Simulation summary

Within r²SCAN, Co on In's site in bixbyite In2O3 (Ia-3) (on the In site with 6 O neighbours at a mean 2.18 Å, net spin 4 μB at charge 0 and 3 μB at charge -1) (remark: the spin is unsure; a lower electronic state was found; one charge would lose its carrier to a band; such values missed their lab check) is found to have a Franck–Condon relaxation energy in charge state 0 after a vertical transition from charge state -1 of 0.68 eV, a mean number of phonons emitted (Huang–Rhys factor) on relaxing in charge state 0 from the charge -1 geometry of 12, an effective vibrational energy ħΩ of the charge 0 state along the 0/-1 configuration coordinate of 50 meV and an effective vibrational energy ħΩ of the charge -1 state along the 0/-1 configuration coordinate of 47 meV.

Within HSE06 on r²SCAN+rVV10 geometries, vacancy-compensated Ga-doped Pca2₁ Hf₀.₅Zr₀.₅O₂, Ga on 12.5% of cation sites and vacancies on 3.12% of O sites (polar-phase (001) in-plane lattice, ε_∥ = -2%, this phase in its lowest-energy epitaxial orientation, single quasirandom Hf₁₄Zr₁₄Ga₄O₆₂ supercell) (remark: not checked against measurements) is found to have a highest occupied electronic level measured from that of the polar Pca2_1 film, with energies lined up at the anions of -0.11 eV and a CBM position referenced to the CBM of the polar Pca21 film, using anion alignment of -0.08 eV.